Simulation summary

lanthanum cobalt carbide (LaCoC2) in Amm2, orthorhombic / anisotropic Eliashberg theory in PBEsol / Tc (aniso. Eliashberg): 0.0 K
ecandrewsite (ZnTiO3) / r2SCAN+rVV10 / calculated E_gap: 3.47 eV; vs observed: band gap = 3.06 eV
vanadium oxide (V2O5) in C2, monoclinic / HSE06 / calculated E_gap: 2.96 eV; vs observed: V2O5 (Pmmn): band gap = 2.4 eV
NaGeAs in P63mc / r2SCAN+rVV10 / net magnetic moment μ: 0.00 Bohr magnetons per atom
BaZnBi2 in I4/mmm / r2SCAN+rVV10 / crystal density: 8.16 g/cm3 / ΔE vs. competing phases: 1 meV atom⁻¹ / cohesive energy per atom: 2.87 eV atom⁻¹ / density of states at the Fermi level: 0.14 per eV per atom; vs observed: density = 7.98 g/cm³ (SrZnBi2 type, single crystal, X-ray density, X-ray diffraction)
calcium molybdenum oxide (CaMoO3) in Imma, orthorhombic / PBEsol / net magnetic moment μ: 0.00 Bohr magnetons per atom
In2(CN2)3 in C2/m / HSE06 / net magnetic moment μ: 0.00 Bohr magnetons per atom
ThNI in P4/nmm, tetragonal / DD-r2SCANH with spin-orbit coupling / calculated E_gap: 3.97 eV
barium lead sulfide (BaPb3S4) in I4/mmm, tetragonal / r2SCAN+rVV10 / crystal density: 6.61 g/cm3 / ΔE vs. competing phases: 12 meV atom⁻¹ / cohesive energy per atom: 4.07 eV atom⁻¹
Pd9Al16 intermetallic in Fm-3m, cubic / r2SCAN / second-largest principal plasma energy ħω_p as a fraction of the largest: 1
CaY2Te2Br4 in C2/m / HSE06 / calculated E_gap: 2.56 eV
TlScSe2 in R-3m / r2SCAN, of the electrons alone / refractive index anisotropy (Δn): 0.177 / refractive index n: 2.992